[HSE06 hybrid DFT] ζ-niobia, Ni-on-Nb substitution (remark: a further charge may be stable; this method missed its lab check): most positive stable charge state = 3 e, lowest stable charge state q = -3 e